Calculated properties

Task: estimate the PBE0-D3(BJ)//ωB97X-D3(BJ) result for the gas-phase dissociation Hf(OMe)4(thf) → Hf(OMe)3(thf) + OCH3 (thf: tetrahydrofuran) (remark: not checked against measurements).
Answer: ΔE_diss(0 K) 4.85 eV

Q: What does CCSD(T)//ωB97X-D3(BJ) give for the gas-phase dissociation Ru(OMe)3 → Ru(OMe)2 + OCH3 (remark: not checked against measurements; a large triples correction)?
A: The ΔE_diss(0 K) is 2.90 eV.